| compound | symmetry | case | method | result |
|---|---|---|---|---|
| Sn$_{3}$GeO$_{8}$ | C2/m | under biaxial strain of +1.5% in the (010) plane | PBEsol | unit-cell parameter a 9.451 Å; lattice parameter b 6.217 Å; c lattice constant 4.782 Å; ρ 6.581 g/cm³; average nearest-neighbor distance ⟨d$_{NN}$⟩ 1.977 Å; shortest bond length from Sn to its first coordination sphere 2.031 Å |
| Ti$_{2}$S$_{3}$O | Amm2 | uniaxial ε_[010] = +1.6%, ε$_{⊥}$ = 0 | PBEsol | calculated bandgap energy 0.00 eV |